Computed values

- GaAs in F-43m, As_Ga at the Ga core of the vacancy-type Frank partial dislocation, b = 1/3⟨111⟩, line direction ⟨110⟩, stacking fault on (111), lowest-energy core structure found, one defect per 16.0 Å of dislocation line: DFT-r2SCAN shortest bond length of As at the dislocation core in the 0 charge state 2.46 Å, Löwdin Q(As), core site, charge state 0 0.13 e, distance of the lowest-energy site from the dislocation core centre, charge state 0 1.2 Å, Voronoi excess volume, before segregation, of its most favourable core site at charge 0 9.4 %